DFT results

- SrHfO₃ perovskite (2 In_Hf + 1 O vacancy per 8 f.u.), lowest arrangement found, stress-free, space group Pm, pseudocubic axes a ≤ b ≤ c: r2SCAN+rVV10 (remark: not checked against measurements; includes local shifts around the defects) mean polar displacement Δ_Hf along a 0.000 Å, average polar displacement of Hf along b 0.022 Å, average polar displacement of Hf along c 0.023 Å, ionic polarisation (point-charge model, formal valences) 2.8 μC/cm²